DFT results

With PBE0-D3(BJ)//ωB97X-D3(BJ), we obtain for the gas-phase reaction HfCl4 + Si(OSiH3)3 → HfCl3 + SiCl(OSiH3)3 (second reactant: a molecular model of an E′ centre, which is a threefold Si with an unpaired electron; surface modeled: silica) (remark: not checked against measurements; the saddle lies below the separated products; another of the model's groups binds in the highest saddle, which may lie too low; strong spin-orbit coupling is left out) an enthalpic barrier at 298 K from infinitely separated reactants along the doublet reaction path of -30.1 kJ/mol.